Computed values

## IrSe6Ti3 in R-3
r²SCAN results
elastic constant (C11): 142 GPa
elastic constant (C12): 41.1 GPa
elastic constant (C13): 51.4 GPa
elastic constant (C33): 142 GPa
elastic constant (C44): 62.3 GPa
elastic constant (C14): -2.2 GPa